With ωB97X-D3(BJ), we obtain for gaseous ZrF(OH)3⁺ (doublet, cation of: fluorotrihydroxozirconium) a zero-point energy of 1.090 eV, a lowest harmonic wavenumber of 99 cm-1 and a highest harmonic wavenumber of 3910 cm-1.
Calculations on the gas-phase reaction GaMe2(Me-amd) → GaMe(Me-amd) + Me (Me-amd: N,N'-dimethylacetamidinato) with a collision-limit estimate on ωB97M(2)//PBE0-D3(BJ) (remark: not checked against measurements) yield a log10 of an upper bound on the high-pressure rate constant in s⁻¹ (200 °C) of -17.7, a log10 of an upper bound on the high-pressure rate constant in s⁻¹ (300 °C) of -11.4 and a log10 of an upper bound on the high-pressure rate constant in s⁻¹ (400 °C) of -6.9.
With LDA, we obtain for a stack of α-In2Se3-type Ga2Se3 (fourfold side down), α-In2Se3-type Ga2Se3 (fourfold side down) and α-In2Se3-type Ga2Se3 (fourfold side up) (bottom to top) in AbBcA BaAcB AcBbA stacking (stacking sequence read from the bottom up, capital letters denote anions) (remark: not checked against measurements) a lattice constant (fixed at the lone layer's) of 3.736 Å.
With HISS, we obtain for ruthenium incorporated on the zirconium sublattice (RuZr) in monoclinic ZrO2 (space group P2_1/c) (spin magnetic moments of 1 and 0 μB in charge states -3 and -4, respectively, metastable in charge state -4) (remark: one charge is never the lowest (negative U); it has rearranged away from the named sites; such barriers missed their lab check, and real ones can be far lower) a classical capture barrier from the configuration-coordinate curves (electron capture at charge -3) of 0.18 eV and a Marcus capture barrier (electron capture at charge -3) of 0.17 eV.
Calculations on a C atom (bonded to H, 2 C and Hf; one of 5 alike) of intact adsorbed HfCp(NMe2)3 on clean monoclinic HfO2(-111) surface (adsorption density 0.76 nm⁻²) with HSE06 ΔSCF on r2SCAN+rVV10 geometries (remark: not checked against measurements) yield a core-level C 1s binding-energy shift (relative to C bonded to H, 2 C and Hf in gaseous HfCp(NMe2)3) of -0.21 eV.
Calculations on gaseous Rh(Me-amd)(C2H4)2 (name: (N,N'-dimethylacetamidinato)bis(ethylene)rhodium) with binary-encounter-Bethe (BEB) theory on Hartree-Fock orbitals with an ωB97M-V threshold (remark: not checked against measurements; Hartree-Fock's electronic state may differ from DFT's) yield an electron-impact ionization rate coefficient (Maxwellian electrons, kT = 2 eV) of 1.2e-15 m³/s, an electron-impact ionization rate coefficient (Maxwellian electrons, kT = 3 eV) of 7.7e-15 m³/s, an electron-impact ionization rate coefficient (Maxwellian electrons, kT = 5 eV) of 4.3e-14 m³/s and an electron-impact ionization rate coefficient (Maxwellian electrons, kT = 10 eV) of 2.1e-13 m³/s.
With a collision-limit estimate on PBE0-D3(BJ), we obtain for the gas-phase reaction ZnMe(iBu) → ZnMe + iBu (remark: not checked against measurements) a log10 of an upper bound on the high-pressure rate constant in s⁻¹ (200 °C) of -11.8, a log10 of an upper bound on the high-pressure rate constant in s⁻¹ (300 °C) of -6.4 and a log10 of an upper bound on the high-pressure rate constant in s⁻¹ (400 °C) of -2.6.
Calculations on a surface Pt atom (bonded to 9 Pt, and to Cl of the adsorbate; level with the adsorbate-free surface's top heavy atom; one of 6 alike) beside the adsorbed product of the step MoO2Cl* → MoO2* + Cl* (earlier: MoO2Cl2 dissociates at its bond to Cl) on bare Pt(111) (coverage 0.94 per nm²) with r2SCAN+rVV10 (remark: the program warned about the relaxation's electronic state; the product may have lower forms) yield a shortest bond length Pt-Pt of 2.67 Å, a longest bond length Pt-Pt of 2.96 Å and a bond length Pt-Cl (to the adsorbate) of 2.49 Å.